Crystal; Space group; System; Functional; Remark; Surface energy [J/m^2]
orthorhombic SiSe (silicon monoselenide); Pnma; (1 0 0) facet; DFT (r2SCAN); -; 0.19
monoclinic Fe2Ge4Ho3(2 0 -1) surface; C2/m; -; DFT (r2SCAN); -; 1.22
orthorhombic Mo4N3(1 1 0) surface; Imm2; -; DFT (r2SCAN); -; 2.53
tetragonal Mg6MnO8Zn(1 0 0) surface; P4/mmm; -; r²SCAN+U; -; 0.98
cubic Al12AuY4(2 1 1) surface; Im-3m; -; DFT (r2SCAN); -; 1.34
orthorhombic BaInPd2(1 0 2) surface; Pnma; -; DFT (LDA); -; 0.94
SrCu6As4; I4/mmm; (105) surface; DFT (r2SCAN); -; 0.48
tetragonal BeN4Si2Zn(1 0 2) surface; I-4; -; DFT (r2SCAN); -; 2.51
hexagonal Mn3N(11-21) surface; P6322; -; r²SCAN+rVV10; -; 1.88
cubic Ge6Ru7Sc4(1 1 1) surface; Im-3m; -; DFT (LDA); -; 1.92
AuCu I(2 0 1) surface; -; -; DFT (r2SCAN); -; 1.26
orthorhombic BiZr5(1 0 0) surface; Cmmm; -; DFT (r2SCAN); -; 1.41
tetragonal Al5HfNi2(1 0 1) surface; I4/mmm; non-spin-polarized; DFT (r2SCAN); -; 1.84
tetragonal CoNb4Si(2 1 1) surface; P4/mcc; non-spin-polarized; DFT (PBEsol); -; 2.63
monoclinic C5Ni3Sr4(4 0 1) surface; C2/m; non-spin-polarized; DFT (r2SCAN); -; 0.91
monoclinic Ca2O8Zr3(1 0 0) surface; C2/m; -; DFT (r2SCAN); -; 0.80
monoclinic N4ScZr3(1 0 1) surface; C2/m; -; DFT (r2SCAN); -; 1.58
monoclinic AgFeO8Se2(1 1 2) surface; C2/m; -; r²SCAN+U; -; 0.36
Zn2SiTe4; I-4; (103) surface; r²SCAN+rVV10; may be polar; 0.54
rhombohedral MnO8Pd3(01-15) surface; R-3m; -; DFT (r2SCAN); may be polar; 1.51
tetragonal Ag2BeS4Si(1 2 1) surface; I-4; -; DFT (r2SCAN); -; 0.54
α-zinc diphosphide(0 0 1) surface; P43212; -; DFT (r2SCAN); -; 0.62
orthorhombic CaLu2O4(1 0 0) surface; Pnma; -; DFT (r2SCAN); -; 1.21
monoclinic Fe6Ga(0 1 0) surface; C2/m; -; DFT (r2SCAN); -; 2.29
monoclinic S6Sn5(0 0 1) surface; C2/m; -; DFT (r2SCAN); -; 0.16
Fe8Co; I4/mmm; (210) surface; DFT (r2SCAN); -; 2.61
Mo2MnB2; P4/mbm; (211) surface; DFT (r2SCAN); -; 3.14
Tl4SeI2; Pbam; (101) surface; r²SCAN+rVV10; -; 0.25
hexagonal In9Ni2Rb(20-21) surface; P6/mmm; non-spin-polarized; DFT (r2SCAN); -; 0.53
V8Ga; I4/mmm; (110) surface; DFT (r2SCAN); -; 2.24
AgInI4; I-4; (101) surface; r²SCAN+rVV10; -; 0.21
scheelite-type ScVO4; I41/a; (101) surface; DFT (r2SCAN); -; 0.93